Computed values

Formula	Case	Theory	Remark	Energy of adsorption before reaction, with negative values for bound states [eV]
alpha-cristobalite SiO₂ (101) surface, single silanol coverage 4.9 /nm²	reaction O-La(iPrCp)2* + O3 → O-La(iPrCp)(iPrCpO3)* (oxidant's insertion; following O-H* + La(iPrCp)3 → O-La(iPrCp)2* + iPrCpH; the grafted La is bonded to two O and two OH of the surface), A = 1.63 nm² per surface cell	rev-vdW-DF2//r²SCAN+rVV10	not checked against measurements; an electron probably moves on adsorption; the reference surface relaxed to a lower form; the surface has already gained unpaired spins	-0.81